ordered Hf0.5Zr0.5O2 (space group Pc), Mg_Hf–v_O pair, polar orthorhombic phase, Hf and Zr in alternate (001) planes, charge -1, spin 1/2, on the O site with 2 Hf and 1 Zr at a mean 2.11 Å, about C1 symmetry, nucleus: O with 2 Hf at 2.12 to 2.24 Å and 2 Zr at 2.15 to 2.23 Å, 2.23 Å from the atom with the most spin; DFT-HSE06; principal ¹⁷O hyperfine value (smallest in size) -9.90 MHz; principal ¹⁷O hyperfine value (middle in size) -9.98 MHz; principal ¹⁷O hyperfine value (largest in size) -13.7 MHz; core-polarization part of the isotropic ¹⁷O hyperfine coupling 0.66 MHz
dissociation of adsorbed CF3C(O)CCOH into adsorbed CF3C(O)CCO and H on Rh(100); harmonic transition-state theory on RPBE//rev-vdW-DF2; log10 of the forward rate constant in s⁻¹ (200 °C) 2.0; log10 of the forward rate constant in s⁻¹ (300 °C) 4.0; log10 of the forward rate constant in s⁻¹ (400 °C) 5.5; log10 of the backward rate constant in s⁻¹ (300 °C, per site at unit coverages) 2.7; log10 of the reaction probability per collision from the gas (300 °C) 0.0
corundum (Al2O3), Cd_Al center, charge +1, spin 1, about C3 symmetry, nucleus: O with 3 Al at 1.88 to 2.01 Å and 1 Cd at 2.15 Å, with the most spin, mean of 3 alike; PBEsol on HSE06 geometries; isotropic ¹⁷O hyperfine coupling a -10.2 MHz; axial ¹⁷O hyperfine coupling b (A∥ = a + 2b) -19.1 MHz; quadrupole coupling eQVzz/h of ¹⁷O -3.54 MHz; net spin on the atom (in its Voronoi cell) 0.234 electrons
dimerized Ge(100)-(2×1) surface with one Cl per dimer atom, after 1.6 O/nm² are adsorbed, A = 1.28 nm² per surface cell; rev-vdW-DF2//r²SCAN+rVV10 (remark: a rebuilt layer, which a real surface needn't reach; r2SCAN+rVV10 missed its lab check on level shifts); shift of the vacuum level from the unmodified surface (against the potential deep in the slab) 0.12 eV
diffusive transport of silver along the Σ5[001](310) symmetric tilt GB in molybdenum (bcc); DFT-PBEsol (remark: the same calculation in r2SCAN missed its lab check); energy of the substitutional Ag above the most stable state of Ag there 0.00 eV; energy of the Ag interstitial or interstitialcy above the most stable state of Ag there 1.79 eV
the gas-phase ligand exchange TiHI3 + AlH3 → TiH2I2 + AlH2I; CCSD(T)//ωB97X-D3(BJ) (remark: not checked against measurements); reaction enthalpy at 298 K 51.4 kJ/mol
cubic InP (space group F-43m), O_P–v_In pair, charge -1, spin 1/2, about Cs symmetry, nucleus: P with 4 In at 2.56 to 2.57 Å, 4.05 Å from the atom with the most spin; DFT-HSE06 (remark: the isotropic part lacks core polarization); principal ³¹P hyperfine value (smallest in size) 15.4 MHz; principal ³¹P hyperfine value (middle in size) 15.9 MHz; principal ³¹P hyperfine value (largest in size) 58.8 MHz
S diffusion along the Σ7 (21-30)[0001] symmetric tilt grain boundary in hcp Ru; RPBE (remark: the same calculation in r2SCAN missed its lab check); segregation energy from its most stable site in bulk Ru (negative if bound) -2.24 eV